hybrid DFT (HSE06) run on CHf4N3 (P4/mmm) finished: calculated band gap = 0.0 eV
TASK run on (100)-oriented B3N2P surface (I-4m2), thickness t = 6.9 Å finished: calculated band gap = 0.5 eV
DFT (r2SCAN) run on (010)-oriented NiRb2S2 surface (Immm), thickness t = 10.7 Å (remark: doubtful: the gap is so narrow that the bands may be crossed or inverted) finished: calculated band gap = 0.1 eV
HSE03 run on NbRh (P2/m), (001) surface, 4.5 Å film finished: calculated band gap = 0.0 eV; vs lab value: bulk NbRh (phase not stated): band gap = 0 eV (a metal, no gap)
hybrid DFT (HSE06) run on FeGa4Ir2 (C2/m) finished: calculated band gap = 0.0 eV
HSE12 run on (010)-oriented CdMg5S6 surface (C2/m), thickness t = 5.5 Å finished: calculated band gap = 1.5 eV
HISS+SOC run on NbTi2Zn3 (P4/mmm) finished: calculated band gap = 0.0 eV
hybrid DFT (HSE06) run on BaIrGaO6 (P312), (11-20) surface, 7.8 Å film finished: calculated band gap = 1.1 eV